DFT results

Hf2WPt (Fm-3m) by PBEsol → ΔE_f -0.49 eV atom⁻¹
CdZn3O4 (R-3m) by PBEsol → ΔE_f -1.28 eV atom⁻¹